Computed values

Calculations on Ga3InP3As (space group P1) with revPBE yield a calculated energy band gap of 1.12 eV. Calculations on Tl9SbAs2S9 (space group P3m1) with DFT-LDA yield a calculated energy band gap of 1.21 eV. Calculations on K (space group Im-3m) with r²SCAN+rVV10 yield a calculated energy band gap of 0.00 eV. When it is measured, the band gap is 0 eV (bcc, a metal, no gap). Calculations on YSc2In2N5 (space group Imm2) with PBEsol0 yield a calculated energy band gap of 2.67 eV.